Simulation summary

Q: What does PET-OMat-S (machine-learned potential) give for the MoCS (010) surface in Cmc21 (15.1 Å film)?
A: The γ_surf is 0.45 J/m^2.

Task: estimate the r2SCAN result for the (11-20) surface of SnGeSeTe in R3m (4.2 Å film).
Answer: γ_surf 0.19 J/m^2